Simulation summary

## BaCaCuGa (R3m, rhombohedral)
GGA-PBEsol results
basal-plane ρλ: 23.92 10⁻¹⁶ Ω m²
ρλ along the c-axis: 26.75 10⁻¹⁶ Ω m²

## tungsten monophosphide (I41md, tetragonal)
GGA-PBEsol results
basal-plane ρλ: 10.76 10⁻¹⁶ Ω m²
ρλ along the c-axis: 9.210 10⁻¹⁶ Ω m²